We ran r2SCAN on hexagonal Pt5Lu (P6/mmm, hexagonal) and found that its formation energy per atom is -0.67 eV per atom.

We ran PET-OMAD-S (machine-learned potential) on rhombohedral Ti5C3P2 (R-3m, rhombohedral) and found that its V/N is 11.7 Å^3/atom.

When tetragonal Mo4W3 (I4/mmm, tetragonal) is calculated with EAM (force field), the elastic stiffness c44 is 129.8 GPa, the Poisson's ratio νH in the Hill approximation is 0.300, the polycrystalline longitudinal elastic wave velocity vl is 5.827 km s⁻¹, the transverse acoustic velocity vT in polycrystalline form is 3.114 km s⁻¹ and the ΘD (elastic) is 412.6 K.

When NiAg7 (I4/mmm) is calculated with EAM (force field), the G_VRH is 34.84 GPa, the Hill-averaged Young's modulus is 94.64 GPa, the elastic stiffness c11 is 136.8 GPa, the elastic stiffness c12 is 100.7 GPa, the elastic stiffness c13 is 97.78 GPa and the elastic stiffness c33 is 135.7 GPa.

We ran HSE06+D3(BJ) on Sb6S2Te7 (C2/m) and found that its calculated E_gap is 0.24 eV.

When Ta3MnFe2 (P4/mmm) is calculated with PBEsol (remark: without LO-TO splitting), the top zone-centre optical mode is 252 cm-1.

We ran PBEsol+SOC on EuRh2 (Fd-3m) (-3.6% biaxial strain in the (001) plane, other dimensions held) and found that its net spin moment is 2.09 μB/atom.

We ran MACE-MPA-0 (machine-learned potential) on CoAu2PdIn (P3m1) and found that its formation energy per atom is 0.07 eV per atom.

We ran PET-OMat-S (machine-learned potential) on trigonal Al5InPSb5 (P3m1, trigonal) and found that its K0 is 49 GPa.

We ran MS0 on UPt2In (Fm-3m) (remark: not the ground state) and found that its V/N is 18.9 Å^3/atom.

We ran rVV10 on C9H5N (P-1) (at 1 GPa) and found that its hole effective mass mh* harmonically averaged over directions is 2.579 m0.

When tetragonal CoCeSb2 (P4/nmm, tetragonal) ((110)-plane biaxial strain: +1.6%) is calculated with optB86b-vdW+SOC, the DOS within ~0.2 eV of EF is 1.295 states/eV per atom, the maximum local spin moment is 0.991 μB and the maximum absolute m_orb over all atomic sites is 0.090 μB.